DFT results

formula & space group & system & method & remark & specific surface energy [J/m^2] \\
\hline
(0 0 1) monoclinic CeRuSn surface & C2/m, #12 & 9.6 Å film & r2SCAN+SOC & doubtful: it includes the strain energy of another functional's geometry & 1.20 \\